Simulation summary

Within r2SCAN meta-GGA, a neutral tantalum-on-copper antisite defect in TaIr2Cu (P4/mmm) (32 atoms/cell) is found to have a mean outward shift of the defect site's first shell of neighbours of 0.044 Å and a largest shift of a host atom of 0.048 Å.

A neutral iron monovacancy (next to 3 Fe, 1 Mn and 8 Ni) in MnFe3Ni4 (P2/m) (32 atoms/cell) was studied in DFT (PBEsol) (remark: doubtful), where its mean outward shift of the defect site's first shell of neighbours equals -0.033 Å and its largest shift of a host atom equals 0.137 Å.

A neutral molybdenum monovacancy (next to 7 Nb and 1 Ti) in TiNb5Mo6 (Immm) (24 atoms/cell) was studied in r2SCAN meta-GGA, where its mean outward shift of the defect site's first shell of neighbours equals -0.034 Å and its largest shift of a host atom equals 0.054 Å.

Within r2SCAN meta-GGA, a neutral silicon monovacancy (site 1 of 3) in ordered Si0.5Ge0.1Sn0.4 (I-4m2) (30 atoms/cell) is found to have a mean outward shift of the defect site's first shell of neighbours of -0.254 Å and a largest shift of a host atom of 0.266 Å.

A neutral lead-on-iron antisite defect in Ba3Fe2PbO9 (P-3m1) (30 atoms/cell) was studied in r2SCAN meta-GGA, where its mean outward shift of the defect site's first shell of neighbours equals 0.152 Å and its largest shift of a host atom equals 0.170 Å.

A neutral Zr vacancy (site 1 of 2) in Zr3TiN4 (I4/mmm) (32-atom cell) was studied in r2SCAN meta-GGA, where its mean outward shift of the defect site's first shell of neighbours equals 0.057 Å and its largest shift of a host atom equals 0.114 Å.

A neutral tellurium-on-phosphorus antisite defect in La4GePTe2 (P2/m) (32 atoms/cell) was studied in r2SCAN meta-GGA, where its mean outward shift of the defect site's first shell of neighbours equals 0.168 Å and its largest shift of a host atom equals 0.181 Å.

A neutral lanthanum monovacancy (next to 3 Rh) in La8Rh3Co (R-3m) (24 atoms/cell) was studied in r2SCAN meta-GGA, where its mean outward shift of the defect site's first shell of neighbours equals -0.333 Å and its largest shift of a host atom equals 0.389 Å.

Within r2SCAN meta-GGA, a neutral magnesium monovacancy in Mg2Pd5Au5 (C2/m) (36 atoms/cell) is found to have a mean outward shift of the defect site's first shell of neighbours of -0.024 Å and a largest shift of a host atom of 0.074 Å.

Within r²SCAN+D3(BJ), a neutral S vacancy (site 3 of 4) in Pt4S4Se3Te (Pm) (24-atom cell) is found to have a mean outward shift of the defect site's first shell of neighbours of 0.092 Å and a largest shift of a host atom of 0.194 Å.

A neutral V-on-Cu antisite in VAu6Cu (Pmmm) (32-atom cell) was studied in r2SCAN meta-GGA, where its mean outward shift of the defect site's first shell of neighbours equals 0.017 Å and its largest shift of a host atom equals 0.041 Å.

A neutral indium monovacancy in Ca4InSb (P4/mmm) (24 atoms/cell) was studied in r2SCAN meta-GGA, where its mean outward shift of the defect site's first shell of neighbours equals 0.095 Å and its largest shift of a host atom equals 0.103 Å.

A neutral titanium monovacancy (site 2 of 2) in Ti3Ir2NiInAl2 (Amm2) (27 atoms/cell) was studied in r2SCAN meta-GGA, where its mean outward shift of the defect site's first shell of neighbours equals -0.043 Å and its largest shift of a host atom equals 0.225 Å.

Within r2SCAN meta-GGA, a neutral zinc monovacancy in zincblende ZnPo (32 atoms/cell) is found to have a mean outward shift of the defect site's first shell of neighbours of -0.256 Å and a largest shift of a host atom of 0.256 Å.

Within r²SCAN+D3(BJ), a neutral sulfur-on-selenium antisite defect (site 3 of 3) in W3VS5Se3 (P3m1) (36 atoms/cell) is found to have a mean outward shift of the defect site's first shell of neighbours of -0.033 Å and a largest shift of a host atom of 0.036 Å.

Within r2SCAN meta-GGA, a neutral cobalt-on-phosphorus antisite defect in CoP2O7 (C2) (30 atoms/cell) is found to have a mean outward shift of the defect site's first shell of neighbours of 0.186 Å and a largest shift of a host atom of 0.271 Å.

Within r2SCAN meta-GGA, a neutral palladium monovacancy (site 3 of 5) in ordered Zr0.5Ti0.5Pd7 (P4/mmm) (32 atoms/cell) is found to have a mean outward shift of the defect site's first shell of neighbours of -0.022 Å and a largest shift of a host atom of 0.025 Å.

A neutral tantalum monovacancy (next to 6 Ru and 8 Ta) in Ta2Ru (Cmcm) (36 atoms/cell) was studied in r2SCAN meta-GGA, where its mean outward shift of the defect site's first shell of neighbours equals -0.021 Å and its largest shift of a host atom equals 0.111 Å.

A neutral ruthenium monovacancy in Y2RuCoSi2 (P-4m2) (24 atoms/cell) was studied in DFT (PBEsol), where its mean outward shift of the defect site's first shell of neighbours equals -0.164 Å and its largest shift of a host atom equals 0.184 Å.

Within r2SCAN meta-GGA, a neutral gallium monovacancy in BaGa (I4/mmm) (64 atoms/cell) is found to have a mean outward shift of the defect site's first shell of neighbours of 0.017 Å.

A neutral oxygen monovacancy in BaIn2O4 (Fd-3m) (28 atoms/cell) was studied in r2SCAN meta-GGA, where its mean outward shift of the defect site's first shell of neighbours equals -0.026 Å and its largest shift of a host atom equals 1.109 Å.

Within r2SCAN meta-GGA, a neutral Ta vacancy (5-fold site) in Ta2VC2Si (I4mm) (30-atom cell) is found to have a mean outward shift of the defect site's first shell of neighbours of -0.015 Å and a largest shift of a host atom of 0.071 Å.

A neutral gallium monovacancy (next to 6 Cu, 7 Ga and 1 Sc) in ScCu5Ga7 (C2) (26 atoms/cell) was studied in r2SCAN meta-GGA, where its mean outward shift of the defect site's first shell of neighbours equals -0.058 Å and its largest shift of a host atom equals 0.247 Å.

A neutral palladium monovacancy (4-fold site) in Y2Pd3RhGe4 (P-4m2) (40 atoms/cell) was studied in r2SCAN meta-GGA, where its mean outward shift of the defect site's first shell of neighbours equals -0.238 Å and its largest shift of a host atom equals 0.241 Å.

A neutral sulfur monovacancy (site 2 of 4) in Cd4HgS4Se (Cm) (30 atoms/cell) was studied in HSE06 hybrid DFT, where its mean outward shift of the defect site's first shell of neighbours equals -0.230 Å and its largest shift of a host atom equals 0.562 Å.

Within r2SCAN meta-GGA, a neutral C-on-N antisite (site 1 of 2) in Hf5ZrC4N2 (P3m1) (48-atom cell) is found to have a mean outward shift of the defect site's first shell of neighbours of -0.015 Å and a largest shift of a host atom of 0.022 Å.

Within r2SCAN meta-GGA, a neutral palladium-on-platinum antisite defect in RhPtPdSn (Pmmm) (32 atoms/cell) is found to have a mean outward shift of the defect site's first shell of neighbours of -0.001 Å and a largest shift of a host atom of 0.013 Å.

A neutral aluminum monovacancy (next to 2 As and 2 P) in In2Al3P2As3 (Cm) (30 atoms/cell) was studied in r2SCAN meta-GGA, where its mean outward shift of the defect site's first shell of neighbours equals -0.088 Å and its largest shift of a host atom equals 0.232 Å.

Within DFT (PBEsol), a neutral yttrium-on-lanthanum antisite defect (site 3 of 3) in La7YCo3 (P3) (33 atoms/cell) (remark: doubtful: the result may have an error that comes from the set-up or the analysis) is found to have a mean outward shift of the defect site's first shell of neighbours of 0.039 Å.

Within r2SCAN meta-GGA, a neutral titanium monovacancy in ZrTiSn (P31m) (27 atoms/cell) is found to have a mean outward shift of the defect site's first shell of neighbours of -0.238 Å and a largest shift of a host atom of 0.409 Å.

A neutral oxygen monovacancy (next to 6 Sc) in Sc3ZrO (Cm) (30 atoms/cell) was studied in r2SCAN meta-GGA, where its mean outward shift of the defect site's first shell of neighbours equals 0.072 Å and its largest shift of a host atom equals 0.115 Å.

A neutral arsenic monovacancy (next to 1 B) in Al2BAs3 (Imm2) (30 atoms/cell) was studied in r2SCAN meta-GGA (remark: doubtful: the result may have an error that comes from the set-up or the analysis), where its mean outward shift of the defect site's first shell of neighbours equals 0.451 Å.